Simulation summary

HSE06 run on Si-substituted tetragonal ZrO2 (P42/nmc) with a dopant cation fraction of 12.5% and dopant clustering on neighboring sites, stress-free, Zr28Si4O64 cell (remark: the same calculation in r2SCAN+rVV10 missed its lab check; the tetragonal cell is distorted, and is tetragonal only on average) finished: mean static permittivity (at fixed strain) = 31.7, lowest principal static permittivity (at fixed strain) = 20.3, middle principal static permittivity (at fixed strain) = 34.4, highest principal static permittivity (at fixed strain) = 40.3
RPBE//rev-vdW-DF2 run on reaction Co(tmeda)Cl2* + Si* → Co(tmeda)Cl* + SiCl* on Co/Si-terminated CoSi(100) precovered with 14.1 Si per nm², 1.56 nm² cell, tmeda: tetramethylethylenediamine (remark: the surface itself rearranges; the clean surface was searched harder than the layer; it binds differently on the clean surface; the clean surface's cell may differ in width) finished: energy of the transition state less that on the clean surface, both relative to the gas = 1.62 eV
ωB97X-D3(BJ) run on product complex of the gas-phase ligand exchange Cu(acac)2 + SiH2Cl2 → Cu(acac)Cl + SiH2ClOC(CH3)(CHC(CH3)(O)), doublet; acac: acetylacetonate finished: entropy at 298 K and 1 bar relative to the separated reactants = -167.8 J/(mol K), Cu-Cl distance (additional bond between the two reactants) = 2.38 Å, Cu-Cl Mayer bond order (additional bond between the two reactants) = 0.48, total Hirshfeld charge on the first reactant's atoms = 0.39 e, net spin population on the first reactant's atoms = 0.87
harmonic transition-state theory on rev-vdW-DF2 run on elementary step CH3C(CH2)C(CH2)(CH3)O* + O* → CH3C(CH2)(O)C(CH2)CH2* + OH* on Ru(10-11) (remark: this method missed its lab check on barriers) finished: log10 of the forward rate constant in s⁻¹ (200 °C, per site at unit coverages) = -0.5, log10 of the forward rate constant in s⁻¹ (300 °C, per site at unit coverages) = 1.9, log10 of the forward rate constant in s⁻¹ (400 °C, per site at unit coverages) = 3.6, log10 of the backward rate constant in s⁻¹ (300 °C, per site at unit coverages) = 2.6
optB88-vdW//rev-vdW-DF2 run on dissociation of adsorbed SiI into adsorbed I and adsorbed Si on the Si-terminated NbSi2(10-12) surface (remark: the same calculation in rev-vdW-DF2 missed its lab check; a pose with a barely broken bond is lower; the saddle is mainly another motion than the bond's breaking) finished: activation barrier from the adsorbed reactant = 0.44 eV
optB88-vdW//rev-vdW-DF2 run on CCC adsorbed on the (10-12) facet of TaSi2 with Si as the terminating layer (remark: the same calculation in rev-vdW-DF2 missed its lab check; the surface itself rearranges) finished: formation energy (against CH4(g) and H2(g)) = 4.22 eV
ωB97M-V//r2SCAN+rVV10 run on AlOF in amorphous form, reaction Al* + 3 F* → Al vacancy + AlF3(g) at a top Al atom (originally bonded to 4 F and 2 O), in a rebuilt form of the surface, 1.39 nm² cell (remark: not checked against measurements; one site of one small amorphous model) finished: desorption energy of the etch product = 5.40 eV
LAK + defect scattering theory run on TiSi2 in Fddd, interstitial Ti, with a the shortest axis and c the longest (remark: not checked against measurements; a host atom left its site as it relaxed) finished: residual resistivity in the dilute limit (averaged over directions) = 23.4 μΩ cm per at.%
HSE06 on r2SCAN+rVV10 geometries run on cubic rocksalt (B1) GaN with 50% scandium substitution on the cation sublattice, stress-free, one quasi-random Ga24Sc24N48 cell (remark: not checked against measurements) finished: highest filled level relative to the wurtzite phase's (aligned at the anions) = 0.76 eV, lowest empty level relative to the wurtzite phase's (aligned at the anions) = -0.31 eV
PBEsol run on monoclinic (P21/c) Hf0.5Zr0.5O2 with Gd on 6.25% of the cation sites and F on 3.12% of the anion sites, stress-free, one quasi-random Hf15Zr15Gd2O62F2 cell finished: mean static permittivity (at fixed strain) = 19.2, lowest principal static permittivity (at fixed strain) = 16.0, middle principal static permittivity (at fixed strain) = 19.8, highest principal static permittivity (at fixed strain) = 21.6
r2SCAN+rVV10 with HSE06 band edges run on zinc-blende InP in F-43m, Y on In's site, with the pure elements as reservoirs (remark: not checked against measurements) finished: formation energy with Fermi level in mid gap = -1.35 eV, most stable charge with Fermi level in mid gap = 0.00 e
r2SCAN run on NiWP in P-62m, #189, r2SCAN structure finished: ballistic conductance per area (across the (0001) plane) = 0.462 ×10¹⁵ S/m², ballistic conductance per area (across the (10-10) plane) = 0.479 ×10¹⁵ S/m², ballistic conductance per area (across the (11-20) plane) = 0.476 ×10¹⁵ S/m², ballistic conductance per area (across the (10-11) plane) = 0.477 ×10¹⁵ S/m²
PBE0-D3(BJ) run on gaseous [BMe2(OtBu)]2 finished: dipole moment = 0.00 D, HOMO energy = -6.77 eV, theoretical HOMO-LUMO gap = 6.54 eV, zero-point energy = 1086.5 kJ/mol, standard entropy at 298 K = 583 J/(mol K), harmonic wavenumber of the strongest infrared band = 1047 cm-1
r2SCAN+rVV10 run on initially bare anatase TiO2(101), after adsorbing 1.7 HCl per nm², 1.16 nm² cell finished: mean Bader charge (added Cl bonded to 1 Ti) = -0.59 e, mean Cl-Ti bond length (added Cl bonded to 1 Ti) = 2.291 Å
r2SCAN+rVV10 run on SiO2(101) (α-cristobalite, 4.9 single silanols/nm²), reaction O-AlMe(OiPr)* + NH2 → O-Al(OiPr)(CH2)* + NH3 (hydrogen abstraction by a radical; following O-H* + AlMe2(OiPr) → O-AlMe(OiPr)* + CH4; the grafted Al is bonded to one O and one OH of the surface), 1.63 nm² cell finished: N-H distance at the transition state (a bond that the reaction forms) = 1.36 Å, C-H distance at the transition state (a bond that the reaction breaks) = 1.26 Å, lower bound on the transition state's imaginary frequency = 1192 cm-1
ωB97M-V//r2SCAN+rVV10 run on BF3 adsorbed on bare Si0.5Ge0.5(100), with buckled dimers (p(2×2)), coverage 0.82 per nm², intact (remark: the same calculation in r2SCAN+rVV10 missed its lab check; one random arrangement of the alloy; at best metastable, as a reacted form is lower in r2SCAN+rVV10) finished: adsorption energy (negative if bound) = -0.35 eV
r2SCAN run on amorphous indium gallium zinc oxide with an atomic ratio of In:Ga:Zn = 5:1:3, O atom (bonded to 2 In and 1 Ga; 3.46 Å from the defect) at an O vacancy holding one H (charge +1; as H on metal; the missing O was bonded to 2 In, 1 Ga and 1 Zn; nearest metals In at 2.0 Å, In at 2.2 Å, Zn at 2.5 Å, Ga at 2.8 Å and Zn at 3.6 Å) (remark: not checked against measurements; a learned potential made the glass; the structure isn't a minimum in HSE06; without the cell's charged background, about 0.2 eV higher per unit of positive charge; with the core hole its sign may differ) finished: initial-state O 1s binding-energy shift (relative to its element's mean in the defect-free film) = 0.21 eV, initial-state O 1s binding-energy shift (relative to the same atom without the defect) = -0.01 eV
r2SCAN with semicore states run on amorphous ternary oxide containing indium and gallium in a mole ratio of 1 to 2, O atom (bonded to 3 Ga at 1.83 to 2.02 Å), defect-free, quenched sample 2 (remark: such values missed their lab check; a learned potential made the glass) finished: quadrupole coupling C_Q of ¹⁷O = -6.02 MHz
r2SCAN+rVV10//rev-vdW-DF2 run on H-transfer step from adsorbed CH3CH2CH2 to the Rh(211) surface, CH3CH2CH2* → CH3CHCH2* + H* (remark: the same calculation in rev-vdW-DF2 missed its lab check; the slab's lower magnetic state isn't used) finished: activation barrier from the adsorbed reactant = 0.07 eV
r2SCAN run on interstitial H at the Al3Sc(111)/Ru(0001) coincidence interface, most stable interstitial site, one solute atom per 0.87 nm², matched at 3:13 surface cells, rotated by 16.1°, Ru strained by 2.7% and 2.7% (remark: not checked against measurements; an idealized interface, with no sites tried inside the Ru) finished: segregation energy from an interstitial site in bulk Al3Sc (negative if bound) = -0.64 eV
PBE0-D3(BJ)/SMD//B3LYP-D4 with no outer waters run on aqueous conversion of [Sb(C2H6O7P2)(OH)(H2O)] (seesaw, singlet, ligand bound by 2 phosphoryl O, protonated at alcohol O and phosphoryl O ×2) to [Sb(C2H5O7P2)(H2O)2] (square pyramidal, singlet, ligand bound by 1 alcohol O and 2 phosphoryl O, protonated at phosphoryl O ×2), balanced by liquid water; ligand, in any protonation state: 1-hydroxyethane-1,1-diphosphonate (remark: not checked against measurements) finished: standard Gibbs energy change at 25 °C = 8.1 kJ/mol
r2SCAN run on TaN in P-6m2, C trapped at a vacancy of N, C next to 6 Ta (remark: rough, from a coarse k-mesh) finished: relaxation volume = 1.5 Å³
PBE0-D3(BJ)//ωB97X-D3(BJ) run on gas-phase dissociative ionization e⁻ + WOCl4(NCMe) → WOCl3(NCMe)⁺ + Cl + 2 e⁻, NCMe: acetonitrile (remark: not checked against measurements) finished: thermochemical threshold energy at 0 K = 9.97 eV
ωB97M-V//ωB97X-D3(BJ) run on the gas-phase dissociation GeH2F⁺ → GeH2⁺ (as loosely held pieces) + F (remark: not checked against measurements) finished: dissociation energy at 0 K = 4.67 eV